First-principles data

| crystal | space group | case | method | remark | result |
|---|---|---|---|---|---|
| clean (101) face of TiO2 in the anatase structure | - | C atom (bonded to 3 H and O) of intact adsorbed SiMe3(OMe), at a coverage of 0.86/nm² | HSE06 ΔSCF on r²SCAN+rVV10 geometries | its lab check passed, but had no case like this | BE(C 1s) relative to E_vac of the surface prior to adsorption (single-line experimental calibration) 292.06 eV |
| the aqueous equilibrium [Cd(C2H3O2)(H2O)6]⁺ + C2H3O2⁻ ⇌ [Cd(C2H3O2)2(H2O)3] + 3 H2O | - | ligand, in any protonation state: acetate | ωB97M-V/SMD//B3LYP-D4 with no outer waters | this method missed its lab check; the method's mean absolute error on like measurements is 9.3 log units | log10 of the association constant at 25 °C 9.3; ΔG°_rxn(25 °C) -53.3 kJ mol⁻¹ |
| amorphous SiO2 capped with amorphous Al2O3 | - | O atom (bonded to 3 Al at 1.78 to 1.94 Å; 3.5 Å from the defect's centre; 3.7 Å into the amorphous Al2O3 from the other interface) at an O vacancy (charge 0; 4.4 Å into the amorphous Al2O3 from the interface) in a stack | HSE06 | one small model of the interface; includes a wider rearrangement of the stack; atoms move off their sites | O IAO charge (ground state) -0.89 e |
| C | Fd-3m | Li on C's site, charge -1, spin 1, about Cs symmetry, nucleus: C with 4 C at 1.49 to 1.55 Å, 1.49 Å from the atom with the most spin, mean of 2 alike | HSE06 | - | principal ¹³C hyperfine coupling constant of smallest magnitude -6.04 MHz; middle principal component of the carbon-13 HFC tensor (ordered by magnitude) -8.51 MHz; principal ¹³C hyperfine coupling constant of largest magnitude -9.03 MHz; core-polarization correction to the ¹³C Fermi-contact hyperfine coupling 0.62 MHz |
| TiN(111), with a full layer of NH in the places of the next N | - | reaction N-H* + Sn(NMe2)4 → N-Sn(NMe2)3* + HNMe2 (first ligand exchange), 0.93 nm² surface cell | r²SCAN+rVV10 | not checked against measurements; a structure isn't fully relaxed | ΔE_ads before reaction (negative if bound) -0.88 eV |
| uncoated MgO(100) substrate | - | ordered monolayer of the thiol C4H10S (R-SH → RS* + H*, R = butyl, H* on a surface anion) | optB88-vdW on rev-vdW-DF2 geometries | this kind of calculation missed its lab check; at one density or more, protons moved, so the layer isn't quite the equation's product | grafting density giving the lowest per-molecule energy (of 3.25, 3.79 and 4.55) 4.55 molecules/nm² |
| an O vacancy in amorphous In-Sn-Zn oxide (In:Sn:Zn = 3:1:2) | - | - | HISS | a learned potential made the glass; leaves out levels buried in the valence band; some of its traps are shallow in r2SCAN, and may ionise in a larger cell | site-to-site standard deviation of the filled Kohn-Sham defect level, q = 0 0.52 eV |
| Ti2N | P42/mnm | iron replacing titanium (Fe(Ti)) | optB86b-vdW on r²SCAN geometries | not checked against measurements | heat of solution of iron (references: bulk Fe and bulk Ti) 2.14 eV |
| reaction H2* + Cl* → HCl* + H* on Ir(111) precovered with 7.8 Cl per nm² | - | surface cell area 1.03 nm² | RPBE//rev-vdW-DF2 | not checked against measurements; the search may have missed a lower arrangement of the layer | energy change of the surface reaction, each species adsorbed on its own -0.69 eV |
| heavily selenium-doped AlN (P63mc, 6.25% of the nitrogen replaced, 3.0×10²¹ dopant atoms/cm³) | - | periodically repeated neutral dopants, lattice constants fixed at the undoped r2SCAN values, no SOC | TASK on r²SCAN geometries | not checked against measurements; the structure may be peculiar to so small a cell | calculated first moment of the lowest minority-spin in-gap impurity band above the VBM 0.18 eV; calculated bottom of the lowest in-gap impurity band (minority spin) above the VBM -0.27 eV; calculated upper edge of the lowest impurity band for minority spin in the forbidden gap relative to the valence-band top 0.55 eV; occupancy of the lowest minority-spin impurity band in the band gap 100 %; PDOS weight on Se of the lowest minority-spin in-gap impurity state 35 %; contribution of the neighbors of Se to the lowest minority-spin impurity band in the gap 10 % |
| AlCl2I/NiAl(100) (Al-terminated) | - | - | RPBE//rev-vdW-DF2 | the same calculation in rev-vdW-DF2 missed its lab check on binding energies; some starts fell apart, so it may be short-lived | ΔG_ads (harmonic approximation, 200 °C, 10 Pa) -0.65 eV; ΔG_ads (harmonic approximation, 300 °C, 10 Pa) -0.39 eV; ΔG_ads (harmonic approximation, 400 °C, 10 Pa) -0.13 eV |
| amorphous InGaZnO4 with a low mass density of 4.75 g cm⁻³ | - | In atom (with a share of the trapped electrons; neighbours O at 2.16, 2.23, 2.25, 2.41 and 2.43 Å; nearest metal Zn at 2.91 Å; 1.75 Å from the defect) at an O vacancy holding one H (charge -1; as H on metal; the missing O was bonded to 3 In; nearest metals In at 1.7 Å, In at 1.7 Å, In at 2.2 Å, Zn at 3.1 Å and Zn at 3.3 Å) | r²SCAN ΔSCF | not checked against measurements; a learned potential made the glass; it may ionize in a larger cell; metals trap two of the electrons, and in HSE06 such forms are almost never as stable as charge +1; without the cell's charged background, about 0.2 eV higher per unit of positive charge | ΔBE(In 3d) relative to the In mean in the defect-free film -0.49 eV |
| Ru(10-11) with subsurface interstitial N | - | N coverage of 1.5 atoms/nm², most favorable site 2.15 to 4.3 Å beneath the surface | BEEF-vdW on rescaled rev-vdW-DF2 geometries | the same calculation in rev-vdW-DF2 missed its lab check on pure metals | N absorption energy E_abs referenced to gas-phase NH3 − 3/2 H2 (negative values are exothermic) 2.62 eV; relative energy (on-surface nitrogen taken as zero) 2.68 eV |
| α-cristobalite SiO2(101) surface with a coverage of 4.9 F/nm² | - | etch step (*O)SiF3 + ClF3(g) → *OClF2 + SiF4(g) (ClF3 breaking the last Si-O back bond; once the site has reacted with 2 HF), 1.63 nm² surface cell | HSE06-D3(BJ)//r²SCAN+rVV10 | not checked against measurements; a better way to the gas may need less; other bonds change too | energy required to desorb the volatile reaction product 0.24 eV |
| zircon-type HfSiO4 | - | titanium replacing hafnium (Ti(Hf)), charge -2, spin 1, about Cs symmetry, nucleus: Ti with 8 O at 2.12 to 2.71 Å, part of the defect and with the most spin | PBEsol on HSE06 geometries | - | atomic spin population (Voronoi partitioning) 1.580 electrons |
| amorphous Ga-Zn oxide (Ga:Zn = 1:5) | - | O atom (bonded to 4 Zn; 2.90 Å from the defect) at an O vacancy holding one H (charge -1; as H on metal; the missing O was bonded to 1 Ga and 3 Zn; nearest metals Ga at 1.7 Å, Zn at 1.8 Å, Zn at 2.3 Å, Zn at 2.6 Å and Zn at 3.1 Å) | r2SCAN | such values missed their lab check; a learned potential made the glass; it may ionize in a larger cell; metals trap two of the electrons, and in HSE06 such forms are almost never as stable as charge +1 | ¹⁷O quadrupole coupling constant (C_Q) -1.82 MHz; electric field gradient asymmetry parameter 0.62 |